DFT results

Within r2SCAN+rVV10, perovskite-type SrTiO3 ((001) film clamped to the lattice of SrMoO3, space group Ima2, pseudocubic axes a ≤ b) (remark: this method missed its lab check; the cell is polar, so this may be a frozen ferroelectric's response; r2SCAN+rVV10 missed a lab check of how strain shifts anatase's soft mode; omits the quantum motion that keeps real SrTiO3 non-polar) is found to have a soft-mode wavenumber along a of 45 cm-1, a soft TO mode frequency for E ∥ b of 45 cm-1, a soft-mode wavenumber along c of 139 cm-1, a proportion of the ionic dielectric response along a arising from the soft phonon of 0.25, a b-axis soft-mode contribution normalized to the b-axis ionic dielectric constant of 0.25 and a c-axis soft-mode contribution normalized to the c-axis ionic dielectric constant of 0.64.
Ruddlesden-Popper-type Sr3Ti2O7 ((001) film at +3% biaxial strain, space group Cmc21, the ideal Ruddlesden-Popper cell's axes a ≤ b) was studied in LDA (remark: the same calculation in r2SCAN+rVV10 missed its lab check; the cell is polar, so this may be a frozen ferroelectric's response; r2SCAN+rVV10 missed a lab check of how strain shifts anatase's soft mode), where its soft-mode wavenumber along a equals 139 cm-1, its soft TO mode frequency for E ∥ b equals 139 cm-1, its soft-mode wavenumber along c equals 199 cm-1, its proportion of the ionic dielectric response along a arising from the soft phonon equals 0.22, its b-axis soft-mode contribution normalized to the b-axis ionic dielectric constant equals 0.22 and its c-axis soft-mode contribution normalized to the c-axis ionic dielectric constant equals 0.25.
Within PBEsol, (La, P) co-doped rutile TiO2 with 1 La and 1 P on Ti sites in 8 formula units (space group P1, lowest-energy configuration sampled, fully relaxed at zero pressure, a ≤ b in the parent rutile frame) (remark: the same calculation in r2SCAN+rVV10 missed its lab check; the rutile cell is partly reconstructed; undoped rutile TiO2 comes out much too soft) is found to have a soft-mode wavenumber along a of 73 cm-1, a soft TO mode frequency for E ∥ b of 217 cm-1, a soft-mode wavenumber along c of 194 cm-1, a proportion of the ionic dielectric response along a arising from the soft phonon of 0.25, a b-axis soft-mode contribution normalized to the b-axis ionic dielectric constant of 0.10 and a c-axis soft-mode contribution normalized to the c-axis ionic dielectric constant of 0.14.
perovskite SrTiO3 with 1 Ba for Sr in 4 formula units ((001) film at +1% biaxial strain, space group Pm, pseudocubic axes a ≤ b) was studied in LDA (remark: the same calculation in r2SCAN+rVV10 missed its lab check; for one orientation of the dopants; the cell is polar, so this may be a frozen ferroelectric's response; r2SCAN+rVV10 missed a lab check of how strain shifts anatase's soft mode; omits the quantum motion that keeps real SrTiO3 non-polar), where its soft-mode wavenumber along a equals 102 cm-1, its soft TO mode frequency for E ∥ b equals 102 cm-1, its soft-mode wavenumber along c equals 98 cm-1, its proportion of the ionic dielectric response along a arising from the soft phonon equals 0.18, its b-axis soft-mode contribution normalized to the b-axis ionic dielectric constant equals 0.13 and its c-axis soft-mode contribution normalized to the c-axis ionic dielectric constant equals 0.26.
Within LDA, rutile-phase TiO2 with 1 substitutional Sn on the Ti sublattice per 8-formula-unit supercell ((101) film coherently strained to SnO2, space group P1, axes of the ideal rutile cell) (remark: the same calculation in r2SCAN+rVV10 missed its lab check; for one orientation of the dopants; the cell is polar, so this may be a frozen ferroelectric's response; r2SCAN+rVV10 missed a lab check of how strain shifts anatase's soft mode; undoped rutile TiO2 comes out much too soft) is found to have a soft-mode wavenumber along a of 58 cm-1, a soft TO mode frequency for E ∥ b of 58 cm-1, a soft-mode wavenumber along c of 58 cm-1, a proportion of the ionic dielectric response along a arising from the soft phonon of 0.41, a b-axis soft-mode contribution normalized to the b-axis ionic dielectric constant of 0.37 and a c-axis soft-mode contribution normalized to the c-axis ionic dielectric constant of 0.11.
perovskite SrTiO3 with 1 La for Sr and 1 Na for Sr in 4 formula units (lowest arrangement found, stress-free, space group P1, pseudocubic axes a ≤ b ≤ c) was studied in PBEsol (remark: the same calculation in r2SCAN+rVV10 missed its lab check; functionals disagree on how polar it is; the soft mode is very sensitive to the pseudopotentials; the cell is polar, so this may be a frozen ferroelectric's response; omits the quantum motion that keeps real SrTiO3 non-polar), where its soft-mode wavenumber along a equals 53 cm-1, its soft TO mode frequency for E ∥ b equals 34 cm-1, its soft-mode wavenumber along c equals 53 cm-1, its proportion of the ionic dielectric response along a arising from the soft phonon equals 0.15, its b-axis soft-mode contribution normalized to the b-axis ionic dielectric constant equals 0.82 and its c-axis soft-mode contribution normalized to the c-axis ionic dielectric constant equals 0.19.
Within PBEsol, TiO2 (anatase) ((001) film strained 50% of the way to the lattice of LaNiO3, space group I41/amd, the ideal anatase cell's axes a ≤ b) (remark: the same calculation in r2SCAN+rVV10 missed its lab check; r2SCAN+rVV10 missed a lab check of how strain shifts anatase's soft mode) is found to have a soft-mode wavenumber along a of 218 cm-1, a soft TO mode frequency for E ∥ b of 218 cm-1, a soft-mode wavenumber along c of 329 cm-1, a proportion of the ionic dielectric response along a arising from the soft phonon of 0.85, a b-axis soft-mode contribution normalized to the b-axis ionic dielectric constant of 0.85 and a c-axis soft-mode contribution normalized to the c-axis ionic dielectric constant of 1.
Within LDA, perovskite SrTiO3:La,Al (1 La_Sr + 1 Al_Ti per 4 f.u.) (lowest-energy configuration found, (001) film under +1% biaxial strain, space group P1, pseudocubic axes with a ≤ b) (remark: the same calculation in r2SCAN+rVV10 missed its lab check; for one orientation of the dopants; the cell is polar, so this may be a frozen ferroelectric's response; r2SCAN+rVV10 missed a lab check of how strain shifts anatase's soft mode; omits the quantum motion that keeps real SrTiO3 non-polar) is found to have a soft-mode wavenumber along a of 61 cm-1, a soft TO mode frequency for E ∥ b of 39 cm-1, a soft-mode wavenumber along c of 162 cm-1, a proportion of the ionic dielectric response along a arising from the soft phonon of 0.19, a b-axis soft-mode contribution normalized to the b-axis ionic dielectric constant of 0.15 and a c-axis soft-mode contribution normalized to the c-axis ionic dielectric constant of 0.12.
perovskite-type SrHfO3 (biaxially strained (111) film, ε = +2%, space group P21/c, pseudo-cubic frame with a ≤ b ≤ c) was studied in r2SCAN+rVV10 (remark: this method missed its lab check; r2SCAN+rVV10 missed a lab check of how strain shifts anatase's soft mode), where its soft-mode wavenumber along a equals 123 cm-1, its soft TO mode frequency for E ∥ b equals 123 cm-1, its soft-mode wavenumber along c equals 119 cm-1, its proportion of the ionic dielectric response along a arising from the soft phonon equals 0.11, its b-axis soft-mode contribution normalized to the b-axis ionic dielectric constant equals 0.11 and its c-axis soft-mode contribution normalized to the c-axis ionic dielectric constant equals 0.25.
Within PBEsol, perovskite BaTiO3 ((110) film at -2% biaxial strain, space group Amm2, pseudocubic axes a ≤ b) (remark: the same calculation in r2SCAN+rVV10 missed its lab check; the cell is polar, so this may be a frozen ferroelectric's response; r2SCAN+rVV10 missed a lab check of how strain shifts anatase's soft mode) is found to have a soft-mode wavenumber along a of 188 cm-1, a soft TO mode frequency for E ∥ b of 188 cm-1, a soft-mode wavenumber along c of 106 cm-1, a proportion of the ionic dielectric response along a arising from the soft phonon of 0.15, a b-axis soft-mode contribution normalized to the b-axis ionic dielectric constant of 0.15 and a c-axis soft-mode contribution normalized to the c-axis ionic dielectric constant of 0.99.
Within r2SCAN+rVV10, Ruddlesden-Popper Sr3Ti2O7 with 1 Sr replaced by Ba per 2 formula units (stress-free, space group Cmmm, the ideal Ruddlesden-Popper cell's axes a ≤ b) (remark: this method missed its lab check) is found to have a soft-mode wavenumber along a of 96 cm-1, a soft TO mode frequency for E ∥ b of 96 cm-1, a soft-mode wavenumber along c of 204 cm-1, a proportion of the ionic dielectric response along a arising from the soft phonon of 0.20, a b-axis soft-mode contribution normalized to the b-axis ionic dielectric constant of 0.20 and a c-axis soft-mode contribution normalized to the c-axis ionic dielectric constant of 0.25.
Within LDA, perovskite (BaTiO3)_8 containing 5 substitutional Hf at Ti positions (stress-free crystal modeled by one SQS with Pm symmetry, pseudocubic lattice constants a ≤ b ≤ c) (remark: the same calculation in r2SCAN+rVV10 missed its lab check; the cell is polar, so this may be a frozen ferroelectric's response) is found to have a soft-mode wavenumber along a of 101 cm-1, a soft TO mode frequency for E ∥ b of 148 cm-1, a soft-mode wavenumber along c of 148 cm-1, a proportion of the ionic dielectric response along a arising from the soft phonon of 0.16, a b-axis soft-mode contribution normalized to the b-axis ionic dielectric constant of 0.20 and a c-axis soft-mode contribution normalized to the c-axis ionic dielectric constant of 0.23.
Within LDA, anatase TiO2 with 2 Al for Ti and 1 O vacancy in 24 formula units (lowest arrangement found, stress-free, space group P2/m, the ideal anatase cell's axes a ≤ b) (remark: the same calculation in r2SCAN+rVV10 missed its lab check) is found to have a soft-mode wavenumber along a of 262 cm-1, a soft TO mode frequency for E ∥ b of 248 cm-1, a soft-mode wavenumber along c of 350 cm-1, a proportion of the ionic dielectric response along a arising from the soft phonon of 0.16, a b-axis soft-mode contribution normalized to the b-axis ionic dielectric constant of 0.34 and a c-axis soft-mode contribution normalized to the c-axis ionic dielectric constant of 0.36.
perovskite-type LaScO3 (biaxially strained (111) film, ε = +2%, space group P21/c, pseudo-cubic frame with a ≤ b ≤ c) was studied in PBEsol (remark: the same calculation in r2SCAN+rVV10 missed its lab check; r2SCAN+rVV10 missed a lab check of how strain shifts anatase's soft mode), where its soft-mode wavenumber along a equals 152 cm-1, its soft TO mode frequency for E ∥ b equals 152 cm-1, its soft-mode wavenumber along c equals 128 cm-1, its proportion of the ionic dielectric response along a arising from the soft phonon equals 0.27, its b-axis soft-mode contribution normalized to the b-axis ionic dielectric constant equals 0.27 and its c-axis soft-mode contribution normalized to the c-axis ionic dielectric constant equals 0.56.
rutile TiO2 with 1 N for O and 1 interstitial H in 8 formula units (lowest arrangement found, stress-free, space group Cm, the ideal rutile cell's axes a ≤ b) was studied in r2SCAN+rVV10 (remark: this method missed its lab check; undoped rutile TiO2 comes out much too soft), where its soft-mode wavenumber along a equals 63 cm-1, its soft TO mode frequency for E ∥ b equals 63 cm-1, its soft-mode wavenumber along c equals 30 cm-1, its proportion of the ionic dielectric response along a arising from the soft phonon equals 0.30, its b-axis soft-mode contribution normalized to the b-axis ionic dielectric constant equals 0.19 and its c-axis soft-mode contribution normalized to the c-axis ionic dielectric constant equals 0.12.
rutile TiO2 with 2 La for Ti and 2 interstitial Li in 8 formula units (lowest arrangement found, stress-free, space group Ima2, the ideal rutile cell's axes a ≤ b) was studied in PBEsol (remark: the same calculation in r2SCAN+rVV10 missed its lab check; undoped rutile TiO2 comes out much too soft), where its soft-mode wavenumber along a equals 62 cm-1, its soft TO mode frequency for E ∥ b equals 62 cm-1, its soft-mode wavenumber along c equals 155 cm-1, its proportion of the ionic dielectric response along a arising from the soft phonon equals 0.26, its b-axis soft-mode contribution normalized to the b-axis ionic dielectric constant equals 0.26 and its c-axis soft-mode contribution normalized to the c-axis ionic dielectric constant equals 0.18.
Within LDA, perovskite (BaTiO3)_8 containing 3 substitutional Sn at Ti positions (one quasirandom supercell, relaxed to zero stress, Cm, pseudocubic axes chosen so that a ≤ b ≤ c) (remark: the same calculation in r2SCAN+rVV10 missed its lab check; the cell is polar, so this may be a frozen ferroelectric's response) is found to have a soft-mode wavenumber along a of 147 cm-1, a soft TO mode frequency for E ∥ b of 223 cm-1, a soft-mode wavenumber along c of 223 cm-1, a proportion of the ionic dielectric response along a arising from the soft phonon of 0.12, a b-axis soft-mode contribution normalized to the b-axis ionic dielectric constant of 0.28 and a c-axis soft-mode contribution normalized to the c-axis ionic dielectric constant of 0.28.
Ba/F co-substituted anatase TiO2 with 1 Ba on the Ti sublattice and 2 F on the O sublattice per 16 f.u. (lowest-energy arrangement identified, zero stress, space group P-4m2, ideal anatase cell setting with a ≤ b) was studied in LDA (remark: the same calculation in r2SCAN+rVV10 missed its lab check), where its soft-mode wavenumber along a equals 241 cm-1, its soft TO mode frequency for E ∥ b equals 241 cm-1, its soft-mode wavenumber along c equals 310 cm-1, its proportion of the ionic dielectric response along a arising from the soft phonon equals 0.12, its b-axis soft-mode contribution normalized to the b-axis ionic dielectric constant equals 0.12 and its c-axis soft-mode contribution normalized to the c-axis ionic dielectric constant equals 0.47.